Calculations on Ac2AgPuO8 in P-1 with r2SCAN shifted to the HSE06 gap yield a long-wavelength limit of the optical refractive index n_∞ of 2.29, a high-frequency dielectric constant of 5.24, an index of refraction at 589 nm of 2.47, a double refraction at long wavelengths of 0.420, a Δn(589 nm) of 0.540 and an E_onset (direct absorption, α = 1/μm) of 2.52 eV.
Calculations on Na3Ag3As2 in R-3m with r2SCAN+SOC yield a magnitude of the valence-band spin splitting of 0.00 meV, an α (VB spin splitting) of 0.00 eV Å, a CB spin splitting of 0.00 meV and a spin-splitting coefficient α_CB of 0.00 eV Å.
Calculations on Ti4CoPd3 in P4/mmm with r²SCAN yield a small-sphere absorption in water over the 400–700 nm range of 16 μm²/μm³ and a small-sphere absorption in water over the 700–1350 nm range of 5.5 μm²/μm³.
With r²SCAN, we obtain for CaNiRh2C in P4/mmm a Ca 3d partial density of states at the Fermi level per eV per Ca atom of 0.035, a Ni 3d partial density of states at the Fermi level per eV per Ni atom of 0.19, a Rh 4d partial density of states at the Fermi level per eV per Rh atom of 0.11 and a C 2p partial density of states at the Fermi level per eV per C atom of 0.093.
With r²SCAN, we obtain for Sc5In3 in P63/mcm a Sc 3d partial density of states at the Fermi level per eV per Sc atom of 1.33, an In 5s partial density of states at the Fermi level per eV per In atom of 0.015 and an In 5p partial density of states at the Fermi level per eV per In atom of 0.62.
With r2SCAN+SOC, we obtain for AgScTe2 in P-421m a magnitude of the valence-band spin splitting of 0.00 meV, an α (VB spin splitting) of 0.08 eV Å and a CB spin splitting of 0.00 meV.
With r²SCAN, we obtain for Am7O12 in R-3 a ρλ along the worst axis of 143 ×10⁻¹⁶ Ω m² and a degree of spin polarization of the current of 100 %.
Calculations on CH6ClNO in Pbcm with r2SCAN+SOC yield a magnitude of the valence-band spin splitting of 0.00 meV, an α (VB spin splitting) of 0.00 eV Å, a CB spin splitting of 0.00 meV and a spin-splitting coefficient α_CB of 0.00 eV Å.